First-principles data

DFT-PBEsol run on ScGaAlN3 in Imm2 finished: average electron effective mass = 0.49 m_e